Hf$_3$TaC$_4$ [P$\bar{4}$3m, cubic] was studied in DFT (PBEsol), where its bulk modulus equals 185 GPa.
a NbMoB$_4$(11$\bar{2}$0) slab [P6/mmm, hexagonal] (9.2 Å thick layer) was studied in DFT (PBE) (remark: doubtful: it includes the strain energy of another functional's geometry), where its surface energy equals 2.33 J/m2.
a half-Heusler LuPtBi(1 1 0) slab (6.9 Å thick layer) was studied in PET-OMat-S (machine-learned potential), where its surface energy equals 0.95 J/m2.
Within DFT (PBE), CsLaCdN$_2$ [Cmc2$_1$, orthorhombic] (remark: doubtful: it includes the strain energy of another functional's geometry) is found to have a formation energy of -0.43 eV/atom.
ordered In$_{0.5}$Ga$_{0.5}$P$_{0.25}$Sb$_{0.25}$As$_{0.5}$ [C2, monoclinic] was studied in revPBE (remark: doubtful: it includes the strain energy of another functional's geometry), where its formation energy equals -0.24 eV/atom.
Within rev-vdW-DF2, MnTiI$_6$ [R3, rhombohedral] is found to have a formation energy of -0.93 eV/atom.
Within PBE+D3(BJ), a 2D sheet of Ge$_2$CO$_2$ [I$\bar{4}$m2, tetragonal] (4L) is found to have a mean distance to the nearest neighbour of 1.854 Å, a height between the outermost atoms of 22.90 Å and a mean spacing of the layers of 6.230 Å.
A 2D sheet of Sn$_3$MgO$_4$ [Amm2, orthorhombic] (number of layers: 1) was studied in vdW-DF (remark: doubtful), where its ionization energy equals 4.60 eV.
Experiment gives SnO2 (rutile, P42/mnm) a formation enthalpy of -138.8 kcal/mol. SnO$_2$ [P3$_1$21, trigonal] was studied in DFT (PBE), where its formation energy equals -1.31 eV/atom.
Within PBE+D3(BJ), an orthorhombic ZnGeN$_2$(1 0 0) slab [Pna2$_1$, orthorhombic] (11.0 Å thick layer) is found to have an ionization energy of 5.53 eV.
Within WC, a MnFe$_2$CoNi$_2$(0 0 1) slab [P2/m, monoclinic] (12.2 Å thick layer) (remark: doubtful: it includes the strain energy of another functional's geometry) is found to have a surface energy of 2.40 J/m2.
Within r²SCAN+SOC, the (001) surface of NaTl [Fd-3m] (17.3 Å film) is found to have a work function of 3.00 eV.
TiCr$_3$Fe$_4$S$_8$ [P$\bar{3}$m1, trigonal] was studied in RPBE (remark: not the ground state; doubtful), where its density of states within about 0.4 eV of the Fermi level equals 0.673 states/eV per atom and its largest spin moment on one atom equals 2.994 μB.
Within DFT (r2SCAN), Cd replacing Ga ($\mathrm{Cd_{Ga}}$) (next to 1 As and 3 Sb) in CuPt-ordered GaAs$_{0.5}$Sb$_{0.5}$ [R3m, rhombohedral] (1 out of 14) is found to have a density of states within about 0.4 eV of the Fermi level of 0.130 states/eV per atom.
Within r²SCAN+D3(BJ), a neutral S vacancy (site 4 of 4) in W3MoS4Te4 [Pm] (24-atom cell, from the pure elements) is found to have a formation energy of 2.69 eV.
When Hf (hcp, P63/mmc) is measured, the work function is 3.9 eV (photoemission). a hcp Hf(10$\bar{1}$0) slab [P6$_3$/mmc, hexagonal] (5.5 Å thick layer) was studied in DFT (PBE), where its work function equals 3.98 eV.
Within DFT (PBEsol), HfZrCN [R3m, rhombohedral] is found to have a density of states within about 0.4 eV of the Fermi level of 0.255 states/eV per atom.
Within DFT (PBE), a B2 PdAl(1 1 0) slab (6.5 Å thick layer) is found to have a mean distance to the nearest neighbour of 2.621 Å, a distance between the film's outermost nuclei of 4.426 Å and a shortest distance between two atoms of 2.574 Å.
Within rigid-ion Morse (force field), the (010) surface of Mg4ZnO5 [Immm] (4.2 Å film) is found to have a surface energy of 1.07 J/m2.
Within DFT (LDA), B27 TiSi is found to have a density of states within about 0.4 eV of the Fermi level of 0.391 states/eV per atom.
A nanosheet of Sb2SSeTe [R3m, #160] (2 ML) was studied in r²SCAN+D3(BJ) (remark: doubtful), where its electron affinity equals 5.58 eV.
Measurements on undoped Ag2CO3 (monoclinic, P21/m) find a band gap of 2.5 eV. Within DFT (PBEsol), the neutral Ag self-interstitial ($\mathrm{Ag_{i}}$) in monoclinic Ag$_2$CO$_3$ (cell size N$_{atoms}$ = 36) is found to have a calculated gap between filled and empty levels of 0.000 eV and a calculated widest gap near the Fermi level of 0.246 eV.
Within DFT (LDA), the (11-20) surface of GaAlNAs [P3m1] (3.5 Å film) (remark: doubtful: it includes the strain energy of another functional's geometry) is found to have a surface energy of 0.39 J/m2.
a Ga$_2$NP(11$\bar{2}$0) slab [P3m1, trigonal] (3.6 Å thick layer) was studied in DFT (PBEsol), where its electron affinity equals 3.16 eV.